DFT results

Within HSE06 on r²SCAN+rVV10 geometries, aluminum and vanadium co-doped ZrO2, antipolar orthorhombic phase (Pbca), at 6.25% and 6.25% of cation sites, respectively (stress-free, Zr28Al2V2O64 SQS supercell, one configuration) (remark: not checked against measurements) is found to have a theoretical band gap (counting any defect levels) of 3.1 eV.
B3-type GaN with cation-site occupancies of 4.17% Sr and 4.17% Si (stress-free, Ga44Sr2Si2N48 SQS supercell, one configuration) was studied in DFT-PBEsol (remark: the same calculation in HSE06 missed its lab check), where its theoretical band gap (counting any defect levels) equals 1.0 eV.
a CaTiO3-based perovskite alloy with 1 Ba on the Ca sublattice and 1 Zr on the Ti sublattice per 8 formula units (P1, one SQS, σij = 0) was studied in r²SCAN+rVV10 (remark: not checked against measurements), where its theoretical band gap equals 2.9 eV.
layered hexagonal AlN alloyed with Be and Si (25% and 25% of the cation sublattice, respectively), flat layers imposed (stress-free, Al24Be12Si12N48 SQS supercell, one configuration) was studied in HSE06 on r²SCAN+rVV10 geometries (remark: this method missed its lab check), where its theoretical band gap (counting any defect levels) equals 3.3 eV.